First-principles data

Calculations on the gas-phase dissociative electron attachment e⁻ + Co(CO)2(NO)(OH2) → Co(CO)2(OH2)⁻ (as loosely held pieces) + NO with B2GP-PLYP-D3(BJ)//ωB97X-D3(BJ) (remark: not checked against measurements; a ground state's spin is unsure) yield a thermochemical threshold energy at 0 K of 1.17 eV. Calculations on the gas-phase dissociative electron attachment e⁻ + AlMe2(SiMe3) → AlMe2⁻ + SiMe3 with B2GP-PLYP-D3(BJ)//ωB97X-D3(BJ) (remark: not checked against measurements) yield a thermochemical threshold energy at 0 K of 2.10 eV. Calculations on the gas-phase electron-impact dissociative ionization Si(NC4H8) + e⁻ → NC4H8⁺ (rearranged) + Si + 2e⁻ (ligand: pyrrolidino) with CCSD(T)//ωB97X-D3(BJ) (remark: not checked against measurements) yield a thermochemical threshold energy at 0 K of 9.12 eV. Calculations on the gas-phase DI channel e⁻ + TaCl3Br2 → 2e⁻ + TaCl2Br2⁺ + Cl with PBE0-D3(BJ)//ωB97X-D3(BJ) (remark: not checked against measurements) yield a thermochemical threshold energy at 0 K of 10.59 eV. With CCSD(T)//ωB97X-D3(BJ), we obtain for the gas-phase dissociative ionization e⁻ + AlMe(NEt2) → Al(NEt2) + CH3⁺ + 2 e⁻ (remark: not checked against measurements) a thermochemical threshold energy at 0 K of 11.47 eV. With r²SCAN-D4//ωB97X-D3(BJ), we obtain for the gas-phase dissociative electron attachment e⁻ + Rh(SiH3)(CO) → Rh(SiH3)⁻ + CO (remark: not checked against measurements) a thermochemical threshold energy at 0 K of 1.07 eV. With ωB97M-V//ωB97X-D3(BJ), we obtain for dissociative electron capture by TaS to give Ta + S⁻ in the gas phase (remark: not checked against measurements; unsure, as CCSD(T) disagrees; includes a large, rough spin-orbit shift; a ground state's spin is unsure; an atom's spin-orbit lowering may be too small) a thermochemical threshold energy at 0 K of 3.10 eV. Calculations on the gas-phase dissociative electron attachment e⁻ + Hf(MeCp)2 → Hf(MeCp) + MeCp⁻ with ωB97M-V//ωB97X-D3(BJ) (remark: not checked against measurements; a ground state's spin is unsure) yield a thermochemical threshold energy at 0 K of 2.85 eV. With ωB97M-V//ωB97X-D3(BJ), we obtain for the gas-phase dissociative ionization e⁻ + Co(CO)(NO)(NCMe) → Co(NO)(NCMe) + CO⁺ + 2 e⁻ (NCMe: acetonitrile) (remark: not checked against measurements; spin-contaminated) a thermochemical threshold energy at 0 K of 15.24 eV. Calculations on the gas-phase dissociative electron attachment e⁻ + BMe2(NEtMe) → BMe2 + NEtMe⁻ with CCSD(T)//ωB97X-D3(BJ) (remark: not checked against measurements) yield a thermochemical threshold energy at 0 K of 4.69 eV. With PBE0-D3(BJ)//ωB97X-D3(BJ), we obtain for the gas-phase dissociative ionization e⁻ + n-C3F7 → C2F5 + CF2⁺ + 2 e⁻ (parent molecule: heptafluoropropyl radical) (remark: not checked against measurements) a thermochemical threshold energy at 0 K of 13.55 eV. Calculations on the dissociative attachment process e + GeH2FCl → F⁻ + GeH2Cl in the gas phase with CCSD(T)//ωB97X-D3(BJ) (remark: not checked against measurements) yield a thermochemical threshold energy at 0 K of 2.10 eV.